{"formula": "Hg4 Mg2 S2 Se1 Te3", "sg": "P1", "xc": "optPBE-vdW", "remark": "doubtful: it includes the strain energy of another functional's geometry", "mixing energy relative to MgHg₂STe₂ and MgHg₂SSe₂ in the Cm structure [meV atom⁻¹]": -3.522}